First-principles data

Formula, Space group, Functional, Result
HgPd2Pt2, "Immm, orthorhombic", PET-OMat-S (machine-learned potential), Voigt–Reuss–Hill shear modulus 36.22 GPa; Young's modulus (Voigt–Reuss–Hill average) 101.4 GPa; Poisson's ratio (Voigt–Reuss–Hill average) 0.400; aggregate compressional wave velocity VP 3.662 km s⁻¹; transverse elastic wave velocity in the polycrystal 1.495 km s⁻¹; Debye temperature from elastic wave velocities 198.0 K
In5CuS4Se4, "P-42m, tetragonal", PET-OMat-S (machine-learned potential), Voigt–Reuss–Hill shear modulus 15.55 GPa; Young's modulus (Voigt–Reuss–Hill average) 39.35 GPa; C11 40.54 GPa; C12 23.85 GPa; C13 20.88 GPa; C33 39.29 GPa